{"compound": "AgCrS2", "space_group": "R3m", "system": "(11-20) surface, 5.3 Å film", "method": "r²SCAN", "remark": "doubtful: it includes the strain energy of another functional's geometry", "surface energy [J/m2]": 0.79}
{"compound": "(100)-oriented LaCu2Si2 surface", "space_group": "I4/mmm", "system": "4.2 Å film", "method": "GGA-PBEsol", "remark": "doubtful: it includes the strain energy of another functional's geometry", "surface energy [J/m2]": 1.74}
{"compound": "(11-20)-oriented GaAlN2 surface", "space_group": "P3m1", "system": "4.7 Å film", "method": "GGA-PBEsol", "surface energy [J/m2]": 2.22}
{"compound": "(110)-oriented B2 PtAl surface", "space_group": "Pm-3m", "system": "13.0 Å film", "method": "DFT-LDA", "surface energy [J/m2]": 1.40}